Calculated properties

When a 2D sheet of Ga$_4$Te$_2$SeS is calculated with PBEsol, the calculated VBM–CBM gap is 1.02 eV.